Computed values

cubic Sc4Ir7Si6 (space group Im-3m, No. 229), neutral vacancy on the iridium sublattice (V_Ir) (6-fold site), 34-atom cell by LAK → density of states within about 0.4 eV of the Fermi level 0.434 states/eV per atom